Computed values

We ran r²SCAN+SOC on TaW2Mo13 (P4/mmm) and found that its volume is 16 Å³/atom. We ran PBEsol on ZrPt6Cu (P4/mmm, no. 123) and found that its volume is 15 Å³/atom.